Calculated properties

[GGA-PBEsol] Al3 Pd2 Sc1 in P6/mmm, #191: lowest optical phonon at the zone centre (negative if imaginary) = -41.96 cm⁻¹
[MACE-MPA-0 (machine-learned potential)] Ag5 Al6 in Immm, #71 (remark: doubtful: it relaxed to a cell whose proportions differ from the given one's by over 8%): lowest optical phonon at the zone centre (negative if imaginary) = 45.73 cm⁻¹
[r²SCAN] Mn5 Se1 Te4 in I-4m2, #119, no spin (remark: doubtful: it relaxed to a cell whose proportions differ from the given one's by over 8%): volume = 22.5 Å³ per atom
[WC] LuGaO3 in Imma: formation energy = -2.83 eV per atom
[HLE17] In1 P1 Rb1 in C2/m, #12: hole mass (harmonic mean over directions) = 0.579 m_e
[CHGNet 0.3.0 (machine-learned potential)] In3 Pd2 in P-3m1, #164, +2.4% biaxial strain in the (0001) plane: volume = 21.2 Å³ per atom
[GGA-PBEsol] Ti4CoGa3 in Pmm2, on the lattice of Zr4CoGa3: calculated band gap = 0.00 eV
[LDA] Ga2 S1 Te1 in P3m1, #156, P3m1 order with 17% unlike pairs: formation energy = -0.45 eV per atom
[r²SCAN] In1 Ni1 Pd2 in P4/mmm, #123: density of states within about 0.2 eV of the Fermi level = 0.700 states/eV per atom, mean Fermi velocity = 3.365 10⁵ m/s, spin polarisation near the Fermi level = -68.38 %, shear modulus (Hill average) = 57.47 GPa, Young's modulus (Hill average) = 154.1 GPa, elastic constant C11 = 210.4 GPa
[GGA-PBEsol] lithium iodate in P63, #173, +2% uniaxial strain along [0001]: mean electron effective mass = 0.76 electron masses
[HSE] Hf1 O8 Zr3 in I-42m, #121, +1.5% biaxial strain in the (100) plane, other dimensions held: calculated smallest direct gap = 5.694 eV, median energy of the optical transitions = 9.732 eV
[rev-vdW-DF2] B1 Ga1 N2 in Aem2, #39: mean electron effective mass = 0.54 electron masses
[GGA-PBEsol] B2 Ga1 N1 P2 in P3m1, #156, on the lattice of GaB2NAs2: elastic Debye temperature = 776.4 K
[PBEsol+D3(BJ)] Cu1 K1 Mg1 Te2 in P2/c, #13 (remark: doubtful): hole mass (harmonic mean over directions) = 1.086 m_e
[PET-MAD-S 1.6 (machine-learned potential)] Ag8 Ge1 in I4/mmm, #139: elastic constant C44 = 34.61 GPa, Poisson's ratio (Hill average) = 0.380, longitudinal speed of sound in a polycrystal = 3.449 km/s, transverse speed of sound in a polycrystal = 1.517 km/s, elastic Debye temperature = 196.5 K
[LDA] Cr2 Mn1 Se6 Si1 in R3, #146, +1% biaxial strain in the (0001) plane: net magnetic moment = 1.09 μB per atom
[r²SCAN] Hf1 N3 Ta1 V1 in P3m1, #156: calculated band gap = 0.00 eV
[rVV10] C28H26Pb2 in P-1, #2: calculated smallest direct gap = 0.773 eV
[PET-OMat-S (machine-learned potential)] Cu1 Ru1 Sc1 Sn1 in F-43m, #216: volume = 16.7 Å³ per atom
[HSE06+D3] Xe in Fmmm: volume = 78.8 Å³ per atom
[HSE] Au2 Bi1 In1 Sn1 in P3m1, #156: volume = 28.2 Å³ per atom
[r²SCAN] Ag2CdSiS2Se2 in C2, -1.6% uniaxial strain along [010]: hole mass (harmonic mean over directions) = 1.000 m_e, energy relative to the unstrained cell = 0.571 meV/atom, uniaxial stress, positive in tension = -0.446 GPa
[GGA-PBEsol] C1 Nb1 Si1 Ti1 in R3m, #160: density of states within about 0.2 eV of the Fermi level = 0.595 states/eV per atom, mean Fermi velocity = 4.227 10⁵ m/s
[PET-OMat-S (machine-learned potential)] Mn4 Mo5 Ta1 in P4/mmm, #123 (remark: without LO-TO splitting): highest zone-center phonon frequency = 242 cm⁻¹
[SevenNet-0 (machine-learned potential)] Ir1 Mo12 Rh3 in Fm-3, #202 (remark: without LO-TO splitting): highest zone-center phonon frequency = 222 cm⁻¹
[r²SCAN] Ca2In in Pnma, -1% biaxial strain in the (001) plane: calculated band gap = 0.00 eV
[GGA-PBEsol] Ca2MgSO6 in Fm-3m: density = 3.926 g/cm³, mean distance to the nearest neighbour = 1.885 Å, lattice constant a = 7.327 Å, mean distance from the Ca site to its 12 nearest neighbours = 2.596 Å
[HSE] Ag2 S1 Se4 Sr2 Zr1 in Cm, #8: lattice constant a = 13.45 Å, lattice constant b = 4.006 Å, lattice constant c = 10.67 Å, density = 5.525 g/cm³, mean distance to the nearest neighbour = 2.733 Å, β of the conventional cell = 119.7 °
[BEEF-vdW] BaMg2 in C2/c: formation energy = -0.05 eV per atom [experiment: BaMg2 (β): formation enthalpy -6.3 kJ/mol]
[AM05] Ag1 Al2 Li1 Te4 in I-4, #82: mean electron effective mass = 0.17 electron masses
[GGA-PBEsol] Ge2 Mo3 Si4 in C2, #5: volume = 13.8 Å³ per atom
[LDA] Cd3 Hg1 Se4 in Pm, #6, -3.6% biaxial strain in the (100) plane, other dimensions held (remark: doubtful: the gap is so narrow that the bands may be crossed or inverted): calculated band gap = 0.05 eV